Crystal  Case  Functional  Remark  Ground-state IAO charge of Zn [e]
amorphous HfO2 on amorphous InGaZn4O7  Zn atom (bonded to 4 O at 1.95 to 2.12 Å; 2.0 Å from the defect's centre; 1.5 Å into the amorphous InGaZn4O7 from the interface) at an O vacancy (charge 0; 0.6 Å into the amorphous InGaZn4O7 from the interface) in a stack  HSE06 hybrid DFT  one small model of the interface  1.46